DFT results

## cristobalite-like germanium diselenide in I-42d, Ge-site Ru
r2SCAN+rVV10 results
Q<sub>Bader</sub>(Ru), q = +1: 0.52 e
Q<sub>Bader</sub>(Ru), q = 0: 0.48 e
Q<sub>Bader</sub>(Ru), q = -1: 0.46 e
Q<sub>Bader</sub>(Ru), q = -3: 0.48 e